Calculated properties

- NbCrB4 in Immm: r2SCAN Im ε_inter at ħω = 0.5 eV 67, Im ε_inter at ħω = 0.75 eV 69, Im ε_inter at ħω = 1 eV 58, Im ε_inter at ħω = 1.25 eV 42, Im ε_inter at ħω = 1.5 eV 34, Im ε_inter at ħω = 2 eV 22
- Ga2Ni3S2 in No. 166: r2SCAN saturation magnetisation μ_0M_s 0.049 T, spin polarization at the Fermi level -25 %
- CuNi2Sc4 in No. 166: r2SCAN Im ε_inter at ħω = 0.5 eV 94, Im ε_inter at ħω = 0.75 eV 46, Im ε_inter at ħω = 1 eV 29, Im ε_inter at ħω = 1.25 eV 18, Im ε_inter at ħω = 1.5 eV 11, Im ε_inter at ħω = 2 eV 10
- Ni4HoB in No. 191: r2SCAN average Bader volume of Ho 14.6 Å^3, average Bader volume of Ni 12.4 Å^3, average Bader volume of B 7.6 Å^3
- In4PtCe in No. 63: r2SCAN DOS at the Fermi level 0.36 per eV per atom
- GaNb3P6O24 in No. 146: r2SCAN electron effective mass m* 6.60 m0
- InAuNi2 in No. 123: r2SCAN compression modulus 164 GPa
- Ta10SeS3 in No. 99: r2SCAN+rVV10 DOS at the Fermi level 0.46 per eV per atom
- AlAu4Ag3 in No. 123: r2SCAN unscreened free-carrier plasma energy ħω_p 7.39 eV, minimum unscreened plasma energy over polarizations 6.96 eV, plasmonic quality factor −ε1/ε2 at 633 nm 1.8, solar absorptance at zero transmittance 18 %, light transmittance τv of a 10 nm layer 35 %, bandwidth of hyperbolic dispersion 0.00 eV
- Na2InBS4 in I-4: r2SCAN+SOC SOC-induced valence-band spin splitting 0.00 meV, conduction-electron spin splitting 0.00 meV
- ReHo2B6 in No. 55: r2SCAN DOS at the Fermi level 0.19 per eV per atom
- Fe4DyBaO7 in No. 1: r2SCAN+U stiffness matrix element C44 43.8 GPa, stiffness matrix element C55 43.0 GPa, stiffness matrix element C66 30.6 GPa, stiffness matrix element C14 1.4 GPa, stiffness matrix element C15 2.0 GPa, stiffness matrix element C16 -7.8 GPa